DFT results

According to RPBE on r2SCAN geometries, gold impurity atoms dissolved in IrSi in Pnma (chemical potentials bounded by the elemental phases or spontaneous vacancy formation, competing compounds not considered) (remark: the same calculation in r2SCAN missed its lab check) has an equilibrium activation energy of diffusion by Si vacancies, from its most stable site (Ir-rich) of 3.19 eV and an equilibrium activation energy of diffusion by Si vacancies, from its most stable site (Si-rich) of 7.17 eV.

According to PBEsol on r2SCAN geometries, antimony impurity atoms dissolved in TaSi₂ in P6₂22 (chemical potentials bounded by the elemental phases or spontaneous vacancy formation, competing compounds not considered) (remark: the same calculation in r2SCAN missed its lab check) has an equilibrium activation energy of diffusion by Si vacancies, from its most stable site (Ta-rich) of 2.00 eV and an equilibrium activation energy of diffusion by Si vacancies, from its most stable site (Si-rich) of 2.87 eV.